DFT results

TiCs<sub>2</sub>Cl<sub>3</sub>Br<sub>3</sub> (R3m), at 3 GPa; DFT-PBEsol; relative change in volume ΔV/V<sub>0</sub> -14.43 %
MnTe (P63/mmc), at 6 GPa; DFT-PBEsol; relative change in volume ΔV/V<sub>0</sub> -13.43 %
scandium aluminate (I4/mcm), at 3 GPa; DFT-PBEsol; relative change in volume ΔV/V<sub>0</sub> -1.408 %
AgPtRu<sub>2</sub> (P3m1), at 8 GPa; DFT-r2SCAN; relative change in volume ΔV/V<sub>0</sub> -3.139 %